| Compound | Case | Theory | Remark | Result |
|---|---|---|---|---|
| Ga dangling bond (backed by three N) with Si in place of the Ga near the interface of SiO2 on GaN(1-100) | within GaN, 0.6 Å from interface no. 1 | hybrid DFT (HSE06) | one site in one model; this method missed its lab check | isotropic Si-29 hyperfine coupling of the atom with the most spin (charge state +1) -924.1 MHz |
| Si monovacancy near the interface between HfO₂ and Si(001) | 3.0 Å into the Si from interface 2, the lower (001) face of Si against HfO2, at a site bonded to 4 Si | hybrid DFT (HSE06) | one site in one model; this method missed its lab check | isotropic Si-29 hyperfine coupling of the atom with the most spin (charge state +1) -271.2 MHz |
| an O vacancy with added F near the interface of monoclinic HfO2(001) on amorphous SiO2 | 2.0 Å into the amorphous SiO2 from interface 1 | hybrid DFT (HSE06) | one site in one model; the passivant doesn't stay bonded at the defect; this method missed its lab check | isotropic Si-29 hyperfine coupling of the atom with the most spin (charge state 0) -1378.1 MHz |
| O vacancy near the interface of SiO₂ deposited on the polar faces of Al₀.₂₅Ga₀.₇₅N | within amorphous SiO₂, 3.6 Å from interface 1 (Al₀.₂₅Ga₀.₇₅N (0001), metal face, against SiO₂), 2 Si neighbours at the site | hybrid DFT (HSE06) | one site in one model; this method missed its lab check | isotropic Si-29 hyperfine coupling of the atom with the most spin (charge state +1) -1114.6 MHz |
| near-interface V_Ge in a SiO₂/Si₀.₅Ge₀.₅(001) stack (Si₀.₅Ge₀.₅ strained to the Si lattice) | 9.0 Å into Si₀.₅Ge₀.₅ from interface 2, local environment 2 Ge + 2 Si | hybrid DFT (HSE06) | one site in one model; this method missed its lab check | isotropic Si-29 hyperfine coupling of the atom with the most spin (charge state +1) -326.7 MHz |
| interstitial H near the interface of SiO2 on relaxed Si0.25Ge0.75(001) | 0.4 Å into the Si0.25Ge0.75 from interface 1, bonded to 2 Si at charge +1, bonded to 1 Si at charge -1 | hybrid DFT (HSE06) | one site in one model; this method missed its lab check | isotropic Si-29 hyperfine coupling of the atom with the most spin (charge state 0) -342.2 MHz |
| O vacancy with added 2 F near the interface of HfO2/SiO2 on Si(001) (model 2) | in the silicon, 0.0 Å away from interface 1 with SiO₂, top (001) face | hybrid DFT (HSE06) | one site in one model; this method missed its lab check | isotropic Si-29 hyperfine coupling of the atom with the most spin (charge state +1) -179.0 MHz |
| an O vacancy with added H near the interface of Si4O5N2 on Si(001) | 4.7 Å into the amorphous Si4O5N2 from interface 1 | hybrid DFT (HSE06) | one site in one model; this method missed its lab check | isotropic Si-29 hyperfine coupling of the atom with the most spin (charge state 0) -1035.9 MHz |
| O vacancy with added F near the interface of nitrided SiO2 on the polar faces of 4H-SiC | 0.9 Å deep in nitrided amorphous SiO₂, counted from interface 1 (Si face (0001) of 4H-SiC) | hybrid DFT (HSE06) | one site in one model; this method missed its lab check | isotropic Si-29 hyperfine coupling of the atom with the most spin (charge state 0) -580.7 MHz |
| Au on Si's site near the interface of pseudomorphic Si0.75Ge0.25 on Si(001) | site with 4 bonded Si neighbours, 2.0 Å into Si from interface 1 | hybrid DFT (HSE06) | one site in one model; this method missed its lab check | isotropic Si-29 hyperfine coupling of the atom with the most spin (charge state 0) -123.6 MHz |
| near-interface Si dangling bond backed by three N, Si₃N₄ on GaN(11̄00) | 5.0 Å deep in a-Si₃N₄, measured from interface 2 | hybrid DFT (HSE06) | one site in one model; this method missed its lab check | isotropic Si-29 hyperfine coupling of the atom with the most spin (charge state 0) -914.5 MHz |